First-principles data

transition state for the gas-phase addition reaction VOCl3 + HI → V(OH)Cl3I, reaction path with 2S+1 = 1 by ωB97X-D3(BJ) => H···I separation in the bond undergoing cleavage 1.95 Å, order of the breaking hydrogen-iodine bond from Mayer analysis 0.42, bond-forming V···I distance 2.98 Å, Mayer bond order between the bond-forming V and I atoms 0.65, bond-forming H···O distance 1.15 Å, Mayer bond order between the bond-forming H and O atoms 0.49
pre-reaction complex of the gas-phase protolysis TaI5 + H2O2 → Ta(OOH)I4 + HI, singlet state by ωB97X-D3(BJ) => separation of the hydrogen and iodine atoms between which the reaction forms a bond 2.55 Å, Mayer bond order of the new H–I bond made by the reaction 0.09